Computed values

Compound & Case & Theory & Remark & Mean reaction energy per molecule [eV] & Reaction energy of putting back the most weakly held molecule [eV] \\
\hline
a-Al$_{2}$O$_{3}$ with a surface OH coverage of 7.2 per nm² & full inhibitor layer of benzoic acid (bound by PhCOOH + OH* → C7H5O2* + H2O), 1.11 nm² supercell, coverage of 4.5 molecules/nm² & HSE06-D3(BJ)//r2SCAN+rVV10 & r2SCAN+rVV10 missed its lab check on layers' densities and losses; one patch of a glass that a learned potential made; the slab has a lower form & -0.73 & -0.73 \\
a-HfO$_{2}$ with a surface OH coverage of 6.7 per nm² & full inhibitor layer of hexamethyldisilazane (bound by SiMe3(NHSiMe3) + H* → SiC3H9* + SiC3H11N), 1.19 nm² supercell, coverage of 2.5 molecules/nm² & HSE06-D3(BJ)//r2SCAN+rVV10 & r2SCAN+rVV10 missed its lab check on layers' densities and losses; one patch of a glass that a learned potential made; this layer may not form & -0.84 & -0.71 \\